Computed values

Within HSE06, Hf$_{3}$Nb$_{5}$Ru$_{4}$ (I4/mmm, #139) is found to have a V/N of 17.2 Å3/atom.
Within r²SCAN, Pd2In3 (P-3m1) (+1.2% uniaxial strain along [0001]) is found to have an average DOS within approximately ±0.2 eV of the Fermi level of 0.276 states/eV per atom and a stress along the uniaxial loading direction (positive for tension) of 1.538 GPa.
Li2InBS4 (I-4) was studied in PBEsol, where its electron band mass equals 0.41 m0.
Ca$_{2}$Cd$_{2}$AsS$_{2}$Cl (Imm2, #44) was studied in r²SCAN, where its calculated minimum direct band gap equals 0.891 eV.
Within r2SCAN0, SrGaScS4 (P4/nbm) is found to have a calculated minimum direct band gap of 4.754 eV.
ZrFe$_{4}$Pd (F$\bar{4}$3m, #216) was studied in MS1, where its magnetization M equals 1.56 Bohr magnetons per atom.
Within LAK, Sn4Te3Se (C2) (remark: doubtful: it includes the strain energy of another functional's geometry) is found to have a formation energy per atom of 0.01 eV/atom.
Within PBEsol, Ta$_{2}$GaC (R3m, #160) is found to have a K$_{0}$ of 212 GPa.
Within vdW-DF-cx, ScInAl$_{2}$N$_{4}$ (R3m, #160) is found to have a calculated minimum direct band gap of 2.389 eV.
CsInBr3 (Imm2) was studied in SevenNet-0 (machine-learned potential), where its K$_{0}$ equals 4 GPa.
Pb$_{3}$HgSe$_{2}$Te$_{2}$ (P3m1, #156) was studied in vdW-DF3-opt1, where its formation energy per atom equals -0.20 eV/atom.
VHfTaC$_{3}$ (Imm2, #44) was studied in HSE06, where its calculated band gap equals 0.00 eV.
TaNb3Ni2 (Fmm2) was studied in SevenNet-l3i5 (machine-learned potential) (remark: without LO-TO splitting), where its highest Γ-point phonon frequency equals 329 1/cm.
Within SCAN, VPd$_{2}$Zn (P4/mmm, #123) is found to have an average DOS within approximately ±0.2 eV of the Fermi level of 0.574 states/eV per atom and a Fermi velocity averaged over the Fermi surface of 4.331 10⁵ m/s.
InGa$_{4}$BAs$_{6}$ (P3m1, #156) was studied in PET-MAD-S 1.6+D3(BJ) (machine-learned potential), where its V/N equals 21.8 Å3/atom.
PbMgSSe (C2/m, #12) was studied in r²SCAN, where its calculated minimum direct band gap equals 1.424 eV.
Within PBEsol, Na$_{2}$CdSnSe$_{4}$ (I$\bar{4}$, #82) (in the Na$_{2}$CdSnS$_{4}$ lattice) is found to have an orientationally averaged electronic relative permittivity ε$_{r}$,∞ of 5.662, a long-wavelength index of refraction (isotropic average) of 2.380 and a n$_{e}$ − n$_{o}$ of 0.046.
Within MS0, Na$_{2}$MgZrTe$_{4}$ (P2/m, #10) is found to have a hole conductivity effective mass (directional harmonic mean) of 0.326 m0.
Cd$_{2}$OTe (I$\bar{4}$2d, #122) ((001)-plane biaxial strain: +3%) was studied in r²SCAN, where its V/N equals 24.0 Å3/atom.
Within PBEsol, Sr$_{2}$SnO$_{2}$SeS (Cm, #8) ((100)-plane biaxial strain: -0.5%) is found to have a softest optical mode frequency at q = 0 (negative if unstable) of 85.25 1/cm, an orientationally averaged electronic relative permittivity ε$_{r}$,∞ of 5.653 and a long-wavelength index of refraction (isotropic average) of 2.378.
Within OFR2, TaZr$_{2}$MoP$_{4}$ (Pmm2, #25) is found to have a formation energy per atom of -1.02 eV/atom.
In$_{2}$Ga$_{2}$As$_{3}$Sb (P3m1, #156) (at a pressure of 0.5 GPa) was studied in optB88-vdW, where its V/N equals 28.5 Å3/atom.
La$_{2}$AuCu (Fm$\bar{3}$m, #225) was studied in MACE-MPA-0 (machine-learned potential), where its softest optical mode frequency at q = 0 (negative if unstable) equals 39.94 1/cm.
CaRuNiO$_{6}$ (P312, #149) (in the BaRuNiO$_{6}$ lattice) was studied in PBEsol+DMFT, where its largest lasting magnetic moment of any d shell in the paramagnetic regime equals 1.402 μ_B and its maximum instantaneous local moment of a d shell equals 2.091 μ_B.